{"formula": "AuNbRu", "sg": "Cmcm, no. 63", "case": "neutral vacant niobium site, 36-atom cell, from the pure elements", "xc": "HSE", "remark": "doubtful: it includes the strain energy of another functional's geometry", "ΔEf [eV]": 3.13}
{"formula": "CHf2Ru6", "sg": "Fm-3m, no. 225", "case": "(111) surface plane, 18.3 Å film", "xc": "r2SCAN+SOC", "electronic DOS in a window of about ±0.2 eV centered on the Fermi energy [states/eV per atom]": 0.988}